We ran HSE06 on BaPtGa2 (R-3m, No. 166) and found that its DOS near EF (about ±0.4 eV) is 0.610 states/eV per atom. We ran LDA on a Si dopant on a Ge site in ZrCuGeAs (P4/nmm, No. 129) (dopant: Si, 25%) and found that its DOS near EF (about ±0.4 eV) is 0.227 states/eV per atom. We ran PBEsol on a neutral O interstitial in LiIrBi2O6 (R3) (30-atom cell) and found that its DOS near EF (about ±0.4 eV) is 0.392 states/eV per atom. When HfNi4Si2 (P42/mnm, No. 136) is calculated with mBEEF, the DOS near EF (about ±0.4 eV) is 0.719 states/eV per atom.